Computed values

Q: What does HSE06+rVV10 on r2SCAN+rVV10 geometries give for single Ti atom on free-standing monolayer 1H-WS<sub>2</sub> with a V_WS6 vacancy complex (one W and its six S neighbours missing) (relaxed adsorbed position, 74 atoms per periodic cell of the sheet)?
A: The highest occupied eigenvalue aligned to the electrostatic vacuum potential on the atom's side is -6.00 eV and the lowest unoccupied level relative to vacuum on the atom side is -5.33 eV.

Task: estimate the r2SCAN+rVV10 result for Cs adatom on free-standing 1H-WS<sub>2</sub> monolayer with a W monovacancy (relaxed adsorbed position, 80 atoms per periodic cell of the sheet).
Answer: highest occupied eigenvalue aligned to the electrostatic vacuum potential on the atom's side -4.28 eV and lowest unoccupied level relative to vacuum on the atom side -3.96 eV

Task: estimate the HSE06+rVV10 on r2SCAN+rVV10 geometries result for one Pd atom on free-standing pristine monolayer 1T-HfSe2 (where it lands, in a periodic sheet of 48 atoms).
Answer: highest occupied eigenvalue aligned to the electrostatic vacuum potential on the atom's side -5.92 eV and lowest unoccupied level relative to vacuum on the atom side -4.76 eV

Q: What does HSE06+rVV10 on r2SCAN+rVV10 geometries give for Ru adatom on free-standing 1H-WS<sub>2</sub> monolayer with a W monovacancy (relaxed adsorbed position, 80 atoms per periodic cell of the sheet)?
A: The highest occupied eigenvalue aligned to the electrostatic vacuum potential on the atom's side is -5.55 eV and the lowest unoccupied level relative to vacuum on the atom side is -4.79 eV.

Q: What does HSE06+rVV10 on r2SCAN+rVV10 geometries give for free-standing pristine monolayer 1H-WSe2?
A: The HOMO level (vacuum level = 0) is -5.56 eV and the E<sub>LUMO</sub> vs. vacuum is -3.50 eV.

Task: estimate the HSE06+rVV10 on r2SCAN+rVV10 geometries result for one Ru atom on defect-free freestanding single-layer 1T-PtS<sub>2</sub> (relaxed adsorbed position, 48 atoms per periodic cell of the sheet).
Answer: highest occupied eigenvalue aligned to the electrostatic vacuum potential on the atom's side -5.70 eV and lowest unoccupied level relative to vacuum on the atom side -4.50 eV

Task: estimate the r2SCAN+rVV10 result for one W atom on free-standing monolayer 1H-MoS2 with a 21.8° tilt boundary of pentagons and heptagons, with Mo-Mo bonds (where it lands, in a periodic sheet of 120 atoms) (remark: the cell has a second, opposite boundary).
Answer: highest occupied eigenvalue aligned to the electrostatic vacuum potential on the atom's side -5.38 eV and lowest unoccupied level relative to vacuum on the atom side -5.14 eV

Q: What does HSE06+rVV10 on r2SCAN+rVV10 geometries give for single Al atom on freestanding h-BN monolayer with a 21.8° tilt grain boundary of pentagon-heptagon (5-7) pairs containing N-N bonds (adsorbed state reached from the upper face, periodic substrate layer of 96 atoms) (remark: the cell has a second, opposite boundary)?
A: The highest occupied eigenvalue aligned to the electrostatic vacuum potential on the atom's side is -3.25 eV and the lowest unoccupied level relative to vacuum on the atom side is -1.98 eV.

Task: estimate the r2SCAN+rVV10 result for single Ir atom on freestanding pristine monolayer 1H-WSe<sub>2</sub> (relaxed adsorbed position, 81 atoms per periodic cell of the sheet).
Answer: highest occupied eigenvalue aligned to the electrostatic vacuum potential on the atom's side -4.88 eV and lowest unoccupied level relative to vacuum on the atom side -4.50 eV

Task: estimate the r2SCAN+rVV10 result for single Ru atom on free-standing monolayer 1H-MoS<sub>2</sub> with a V_MoS6 vacancy complex (one Mo and its six S neighbours missing) (relaxed adsorbed position, 74 atoms per periodic cell of the sheet).
Answer: highest occupied eigenvalue aligned to the electrostatic vacuum potential on the atom's side -5.82 eV and lowest unoccupied level relative to vacuum on the atom side -5.54 eV

Q: What does r2SCAN+rVV10 give for single Li atom on S-deficient freestanding monolayer 1T-SnS<sub>2</sub>, one S atom removed from the top surface (adsorbed state reached from the upper face, periodic substrate layer of 47 atoms)?
A: The highest occupied eigenvalue aligned to the electrostatic vacuum potential on the atom's side is -5.13 eV and the lowest unoccupied level relative to vacuum on the atom side is -4.80 eV.

Task: estimate the r2SCAN+rVV10 result for one Nb atom on free-standing pristine monolayer GaS (where it lands, in a periodic sheet of 64 atoms).
Answer: highest occupied eigenvalue aligned to the electrostatic vacuum potential on the atom's side -3.93 eV and lowest unoccupied level relative to vacuum on the atom side -3.39 eV

Task: estimate the r2SCAN+rVV10 result for single Zn atom on freestanding h-BN monolayer with a 21.8° tilt grain boundary of pentagon-heptagon (5-7) pairs containing N-N bonds (adsorbed state reached from the upper face, periodic substrate layer of 96 atoms) (remark: the cell has a second, opposite boundary).
Answer: highest occupied eigenvalue aligned to the electrostatic vacuum potential on the atom's side -5.44 eV and lowest unoccupied level relative to vacuum on the atom side -2.09 eV

Task: estimate the HSE06+rVV10 on r2SCAN+rVV10 geometries result for free-standing monolayer h-BN with a single B vacancy whose 3 rim atoms are replaced by O (periodic sheet model, 71 atoms per supercell).
Answer: HOMO level (vacuum level = 0) -6.69 eV and E<sub>LUMO</sub> vs. vacuum -1.02 eV

Task: estimate the HSE06+rVV10 on r2SCAN+rVV10 geometries result for lone zinc adatom on suspended monolayer 1H-MoS<sub>2</sub> with one Mo and three of its coordinating S atoms missing, cut from the upper surface (adsorbed state reached from the upper face, periodic substrate layer of 77 atoms).
Answer: highest occupied eigenvalue aligned to the electrostatic vacuum potential on the atom's side -6.16 eV and lowest unoccupied level relative to vacuum on the atom side -5.11 eV

Q: What does r2SCAN+rVV10 give for one Li atom on free-standing monolayer 1H-WS2 with two neighbouring empty S columns (where it lands, in a periodic sheet of 77 atoms)?
A: The highest occupied eigenvalue aligned to the electrostatic vacuum potential on the atom's side is -5.04 eV and the lowest unoccupied level relative to vacuum on the atom side is -4.57 eV.

Q: What does r2SCAN+rVV10 give for single Sr atom on free-standing monolayer 1H-MoS<sub>2</sub> with a V_MoS6 vacancy complex (one Mo and its six S neighbours missing) (relaxed adsorbed position, 74 atoms per periodic cell of the sheet)?
A: The highest occupied eigenvalue aligned to the electrostatic vacuum potential on the atom's side is -5.28 eV and the lowest unoccupied level relative to vacuum on the atom side is -5.05 eV.

Task: estimate the r2SCAN+rVV10 result for Cr adatom on free-standing 1H-WS<sub>2</sub> monolayer with a W monovacancy (relaxed adsorbed position, 80 atoms per periodic cell of the sheet).
Answer: highest occupied eigenvalue aligned to the electrostatic vacuum potential on the atom's side -5.94 eV and lowest unoccupied level relative to vacuum on the atom side -4.47 eV

Task: estimate the HSE06+rVV10 on r2SCAN+rVV10 geometries result for single Ru atom on suspended pristine single-layer 1H-WSe<sub>2</sub>, 6% biaxial tension applied (relaxed adsorbed position, 81 atoms per periodic cell of the sheet).
Answer: highest occupied eigenvalue aligned to the electrostatic vacuum potential on the atom's side -5.08 eV and lowest unoccupied level relative to vacuum on the atom side -4.30 eV

Q: What does r2SCAN+rVV10 give for single W atom on freestanding 1T-SnS<sub>2</sub> monolayer with two S vacancies at nearest sites on opposite faces (relaxed adsorbed position, 46 atoms per periodic cell of the sheet)?
A: The highest occupied eigenvalue aligned to the electrostatic vacuum potential on the atom's side is -5.93 eV and the lowest unoccupied level relative to vacuum on the atom side is -5.16 eV.

Q: What does HSE06+rVV10 on r2SCAN+rVV10 geometries give for Pt adatom on free-standing O-doped 1H-WSe<sub>2</sub> monolayer (one upper-face Se replaced by O) (adsorbed state reached from the upper face, periodic substrate layer of 81 atoms)?
A: The highest occupied eigenvalue aligned to the electrostatic vacuum potential on the atom's side is -5.47 eV and the lowest unoccupied level relative to vacuum on the atom side is -3.51 eV.

Task: estimate the r2SCAN+rVV10 result for one Ni atom on free-standing monolayer 1T-HfSe2 with two Se vacancies, one in each face and as close as they can be (where it lands, in a periodic sheet of 46 atoms) (remark: the spin state depends on the k-mesh).
Answer: highest occupied eigenvalue aligned to the electrostatic vacuum potential on the atom's side -4.95 eV and lowest unoccupied level relative to vacuum on the atom side -4.82 eV

Q: What does HSE06+rVV10 on r2SCAN+rVV10 geometries give for one K atom on free-standing monolayer 1H-MoS2 with one S vacancy in the upper face (where it lands from above, in a periodic sheet of 80 atoms)?
A: The highest occupied eigenvalue aligned to the electrostatic vacuum potential on the atom's side is -5.06 eV and the lowest unoccupied level relative to vacuum on the atom side is -3.85 eV.

Task: estimate the r2SCAN+rVV10 result for single Rh atom on freestanding pristine monolayer 1H-MoTe<sub>2</sub> (relaxed adsorbed position, 63 atoms per periodic cell of the sheet).
Answer: highest occupied eigenvalue aligned to the electrostatic vacuum potential on the atom's side -4.81 eV and lowest unoccupied level relative to vacuum on the atom side -4.52 eV

Q: What does r2SCAN+rVV10 give for single Ag atom on suspended single-layer 1H-MoS<sub>2</sub> with one V_S in the top face (adsorbed state reached from the upper face, periodic substrate layer of 80 atoms)?
A: The highest occupied eigenvalue aligned to the electrostatic vacuum potential on the atom's side is -5.04 eV and the lowest unoccupied level relative to vacuum on the atom side is -4.67 eV.

Task: estimate the HSE06+rVV10 on r2SCAN+rVV10 geometries result for single Cu atom on S-deficient freestanding monolayer 1T-SnS<sub>2</sub>, one S atom removed from the top surface (adsorbed state reached from the upper face, periodic substrate layer of 47 atoms).
Answer: highest occupied eigenvalue aligned to the electrostatic vacuum potential on the atom's side -6.00 eV and lowest unoccupied level relative to vacuum on the atom side -5.29 eV

Task: estimate the r2SCAN+rVV10 result for lone antimony adatom on suspended monolayer 1H-WS<sub>2</sub> with one W and three of its coordinating S atoms missing, cut from the upper surface (adsorbed state reached from the upper face, periodic substrate layer of 77 atoms).
Answer: highest occupied eigenvalue aligned to the electrostatic vacuum potential on the atom's side -5.40 eV and lowest unoccupied level relative to vacuum on the atom side -5.02 eV

Q: What does r2SCAN+rVV10 give for isolated Na atom on free-standing monolayer h-BN with a 55-77 Stone-Wales defect (adsorbed state reached from the upper face, periodic substrate layer of 72 atoms) (remark: the atom heals the defect)?
A: The highest occupied eigenvalue aligned to the electrostatic vacuum potential on the atom's side is -3.10 eV and the lowest unoccupied level relative to vacuum on the atom side is -1.89 eV.

Task: estimate the HSE06+rVV10 on r2SCAN+rVV10 geometries result for one W atom on free-standing pristine monolayer 1T-HfSe2 (where it lands, in a periodic sheet of 48 atoms).
Answer: highest occupied eigenvalue aligned to the electrostatic vacuum potential on the atom's side -5.74 eV and lowest unoccupied level relative to vacuum on the atom side -4.42 eV

Task: estimate the r2SCAN+rVV10 result for single Al atom on suspended pristine single-layer 1H-WSe<sub>2</sub>, 2% biaxial tension applied (relaxed adsorbed position, 81 atoms per periodic cell of the sheet) (remark: the spin state depends on the k-mesh).
Answer: highest occupied eigenvalue aligned to the electrostatic vacuum potential on the atom's side -3.93 eV and lowest unoccupied level relative to vacuum on the atom side -3.85 eV

Task: estimate the r2SCAN+rVV10 result for lone Fe atom on a substrate-free h-BN monolayer having a divacancy (relaxed adsorbed position, 70 atoms per periodic cell of the sheet).
Answer: highest occupied eigenvalue aligned to the electrostatic vacuum potential on the atom's side -5.16 eV and lowest unoccupied level relative to vacuum on the atom side -3.74 eV

Task: estimate the r2SCAN+rVV10 result for single Zn atom on freestanding 1T-ZrS<sub>2</sub> monolayer with two S vacancies at nearest sites on opposite faces (relaxed adsorbed position, 46 atoms per periodic cell of the sheet).
Answer: highest occupied eigenvalue aligned to the electrostatic vacuum potential on the atom's side -5.12 eV and lowest unoccupied level relative to vacuum on the atom side -4.96 eV